First-principles data

Compound & Space group & System & lab value & Functional & Remark & Result \\
\hline
PbSn2ZnS4 & P2/m & - & - & r²SCAN & - & density 5.742 g/cm³; mean distance to the nearest neighbour 2.720 Å; lattice constant a 6.862 Å; lattice constant b 4.061 Å; lattice constant c 6.999 Å; β of the conventional cell 108.9 ° \\
ZnSrF$_4$ & I4$_1$/a & - & refractive index 1.455 (at 589 nm, mean index of uniaxial crystal) & r²SCAN & - & onset of strong absorption (10 per μm) 7.093 eV; reflectance at 589 nm 3.756 %; refractive index at 589 nm 1.481; extinction coefficient at 589 nm 0.000; refractive index at 193 nm 1.659; extinction coefficient at 193 nm 0.086 \\
ordered ZnPbS$_{0.5}$SeTe$_{0.5}$ & Amm2 & - & - & HSE06 & - & density 5.876 g/cm³; mean distance to the nearest neighbour 2.595 Å; lattice constant a 4.291 Å; lattice constant b 8.485 Å; lattice constant c 13.39 Å; mean distance from the Pb site to its 4 nearest neighbours 2.961 Å \\
Mn$_3$MgSeTe$_3$ & Amm2 & - & - & HSE06 & not the ground state & largest spin moment on one atom 4.568 μB \\
AuCoRh$_2$Mg$_4$ & R$\bar{3}$m & - & - & LDA & - & density of states within about 0.2 eV of the Fermi level 0.812 states/eV per atom; spin polarisation near the Fermi level -67.75 %; largest spin moment on one atom 0.633 μB \\
Cu$_3$Pt$_2$Co$_2$ & C2/m & +0.75% biaxial strain in the (001) plane & - & PBEsol+DMFT & - & largest lasting moment of a d shell in the paramagnet 1.387 μB; largest instantaneous moment of a d shell 1.785 μB; mass enhancement of the quasiparticles 4.347 \\
NbAgGe2 & P4/nmm & - & - & PBEsol & without LO-TO splitting & highest zone-center phonon frequency 248 cm⁻¹ \\
BiBaSeS & R3m & on the lattice of CaBiSeS & - & TPSS & - & density of states within about 0.2 eV of the Fermi level 0.500 states/eV per atom; mean Fermi velocity 4.355 10⁵ m/s \\
Sn$_3$Hf$_2$Se$_{10}$ & C2/m & +1.5% biaxial strain in the (001) plane, other dimensions held & - & r2SCAN+D3(BJ) & doubtful: the gap is so narrow that the bands may be crossed or inverted & calculated band gap 0.11 eV \\
Cs2MoI3Br3 & P-3m1 & +2% biaxial strain in the (0001) plane, other dimensions held & - & HSE06 & - & largest spin moment on one atom 1.808 μB \\
Al$_6$N$_5$As & R3 & -0.5% biaxial strain in the (0001) plane & - & SevenNet-l3i5 (machine-learned potential) & - & volume 12.1 Å³ per atom \\
Si$_8$Ge$_3$C$_3$Sn$_2$ & Pm & at 4.5 GPa & - & PBEsol+D3 & - & density of states within about 0.4 eV of the Fermi level 0.135 states/eV per atom \\
Ga$_2$NiLu & Cmcm & - & - & AM05 & - & calculated band gap 0.00 eV \\
Pt$_2$La$_2$O$_7$ & Fd$\bar{3}$m & - & - & HSE06 & - & formation energy -1.98 eV per atom \\
Cs3Au2I & P4/mmm & - & - & LDA & - & elastic Debye temperature 125.7 K \\
Co$_3$Rh$_2$ & I4/mmm & at 6 GPa & - & PBEsol & - & lattice constant a 2.579 Å; lattice constant c 17.23 Å; density 11.09 g/cm³; mean distance to the nearest neighbour 2.462 Å; shortest distance from Rh to its first shell of neighbours 2.546 Å; longest distance from Rh to its first shell of neighbours 2.651 Å \\